According to r2SCAN with half a core hole, an O atom (neighbours Ga at 1.81 Å (which has 4 O), Ga at 1.86 Å (3 O), In at 2.14 Å (6 O); 3.06 Å from the defect) at an O vacancy (charge 0; the missing O was bonded to 1 Ga and 2 Zn; nearest metals Ga at 1.4 Å, Zn at 1.8 Å, Ga at 2.9 Å, Zn at 3.1 Å and Ga at 3.8 Å) in a-InGaZnO4 (low density, 5.53 g/cc) (remark: such values missed their lab check; a learned potential made the glass) has an oxygen K-edge absorption threshold shift ΔE relative to the same atom in the absence of the defect of -0.31 eV and a shift in the center of gravity of the O K-edge absorption relative to the same atom without the defect of -0.05 eV.
At the r2SCAN with a full core hole level, an O atom (of a hydroxyl; neighbours Ga at 1.92 Å (which has 5 O), Ga at 2.04 Å (5 O); H at 0.973 Å; 0.97 Å from the defect) at interstitial H (charge +1; as a hydroxyl; nearest metals Ga at 2.4 Å, Ga at 2.4 Å, Ga at 2.7 Å, Ga at 2.8 Å and Ga at 3.0 Å) in a-InGaO (In:Ga = 1:2) (remark: such values missed their lab check; a learned potential made the glass; includes a lasting rearrangement of the glass) shows an oxygen K-edge absorption threshold shift ΔE relative to the same atom in the absence of the defect of 1.56 eV and a shift in the center of gravity of the O K-edge absorption relative to the same atom without the defect of 0.88 eV.